Calculated properties

## Sr2AsCl in R-3m, (11-20) surface, 4.5 Å film
PET-OMat-S (machine-learned potential) results
surface energy: 0.5 J/m2

## Ni4Cu3Al (100) surface in #139, 7.2 Å slab
HSE06 results
remark: doubtful: it includes the strain energy of another functional's geometry
surface energy: 1.9 J/m2

## CaYIr2Ga in Imm2, (010) surface, 8.6 Å film
BEEF-vdW results
remark: doubtful: it includes the strain energy of another functional's geometry
surface energy: 1.4 J/m2

## Y2ZnIn (110) surface in #123, 12.7 Å slab
r2SCAN results
surface energy: 1.1 J/m2

## TiPt2Al4 (0001) surface in #166, 13.8 Å slab
HSE12s results
remark: doubtful: it includes the strain energy of another functional's geometry
surface energy: 1.6 J/m2

## Au5Sn4 (110) surface in #87, 14.4 Å slab
PBEsol results
surface energy: 0.4 J/m2

## CdHg2Se2Te in Cmc21, (110) surface, 19.8 Å film
sX-LDA results
remark: doubtful: it includes the strain energy of another functional's geometry
surface energy: 0.3 J/m2

## LiZrRhSn (110) surface in #216, 4.5 Å slab
N12 results
remark: doubtful: it includes the strain energy of another functional's geometry
surface energy: 1.8 J/m2

## InAl3P2As2 in Cm, (010) surface, 4.0 Å film
r2SCAN results
surface energy: 0.7 J/m2

## BeAg2SnS4 (100) surface in #82, 11.3 Å slab
PBEsol results
surface energy: 0.7 J/m2

## Hf6In2S in Fm-3m, (111) surface, 15.8 Å film
PET-OMAD-S+D3(BJ) (machine-learned potential) results
surface energy: 2.3 J/m2

## YS2 in P21/c, (001) surface, 3.9 Å film
PET-MAD-S 1.6 (machine-learned potential) results
surface energy: 0.5 J/m2

## Co2Pd2Ni5 (100) surface in #12, 5.1 Å slab
r2SCAN results
surface energy: 2.5 J/m2

## Ti3W2Zn (110) surface in #123, 9.0 Å slab
rev-vdW-DF2 results
remark: doubtful: it includes the strain energy of another functional's geometry
surface energy: 2.4 J/m2

## BeZnS2 in Cm, (010) surface, 9.0 Å film
r2SCAN results
surface energy: 0.6 J/m2

## Li2NiO2 (0001) surface in #164, 14.8 Å slab
WC results
remark: doubtful: it includes the strain energy of another functional's geometry
surface energy: 0.4 J/m2